A Se-on-Zn antisite in ordered Cd0.5Zn0.5Se (P3m1, #156) was studied in DD-RSH-CAM (remark: further charges may be stable), where its (+2/+1) CTL above the VBM equals 0.16 eV, its (+2/+1) CTL below the CBM equals 2.15 eV, its (+1/0) CTL above the VBM equals 0.48 eV, its (+1/0) CTL below the CBM equals 1.83 eV, its (0/−2) CTL above the VBM equals 1.85 eV and its (0/−2) CTL below the CBM equals 0.46 eV.